With OFR2, we obtain for CuCo5 [No. 6] a magnetic moment per atom of 1.4 μB per atom.
With SevenNet-l3i5 (machine-learned potential), we obtain for Zn6AuCoPt8 [No. 65] a speed of sound (shear waves, polycrystal) of 1.708 km/s and a Debye temperature from elastic wave velocities of 234.0 K.
With WC, we obtain for substitutional Cd on the Pt site (Cd_Pt) in fluorite-type In2Pt (25% Cd doping) a DOS within ~0.4 eV of E_F of 0.387 states/eV per atom.
Calculations on substitutional Hf on the Sr site (Hf_Sr) (7-fold site) in CuSr [No. 62] (1-in-16 replacement) with r²SCAN yield a DOS within ~0.4 eV of E_F of 0.595 states/eV per atom.
With HSE06, we obtain for Fe substituting for B in cubic BAs [F-43m] (1 in 27) a calculated max. energy gap near E_F of 0.524 eV, a calculated HOMO-LUMO energy gap ΔE_HL of 0.000 eV, a total spin moment per cell of 1 μ_B and a largest on-site spin moment of 1.790 μ_B. In experiments on undoped BAs (cubic, F-43m), the band gap is 1.81 eV.
With WC, we obtain for the (10-10) surface plane of GaRu3Sc4 [No. 166] (6.5-Å-thick slab) a DOS within ~0.2 eV of E_F of 0.665 states/eV per atom.
Calculations on the (100) surface of SrRuGe3 [I4mm] (8.9 Å film) with GGA-PBEsol yield an electron work function of 3.8 eV.
Calculations on the (001) surface plane of strontium tellurate [No. 60] (7.6-Å-thick slab) with HSE06 yield a calculated energy gap of 4.1 eV.
With r²SCAN, we obtain for the (100) surface plane of lithium zirconium oxide [No. 65] (10.5-Å-thick slab) a surface energy σ of 1.1 J m-2.
Calculations on substitutional Mn on the Si site (Mn_Si) (next to 1 Ge and 3 Si) in ordered Sn0.25Si0.25Ge0.5 [No. 156] (1-in-8 replacement) with GGA-PBEsol yield an a of 4.078 Å, a cell parameter along the c axis of 13.64 Å, an average distance from the impurity site to the 4 nearest atoms of 2.411 Å and a change in average atomic volume of -0.224 %.
Calculations on the (010) surface plane of ordered Mg0.25Cd0.75Te [No. 8] (11.5-Å-thick slab) with PET-MAD-S 1.6 (machine-learned potential) yield a surface energy σ of 0.3 J m-2.
Calculations on substitutional Na on the Ta site (Na_Ta) in 1T-tantalum disulphide (25% Na doping) with TM yield a DOS within ~0.4 eV of E_F of 0.253 states/eV per atom.